Within hybrid DFT (HSE06), a neutral Mg interstitial in MgCu2SiS2Se2 in C2 (32-atom cell) is found to have a largest shift of a host atom of 2.163 Å.
Within GW (G0W0@r²SCAN), the neutral V_{Ga} defect in Ga2TaSbO8 in Cmmm (supercell size: 24 atoms) (remark: doubtful) is found to have a computed widest gap near the Fermi level of 1.396 eV.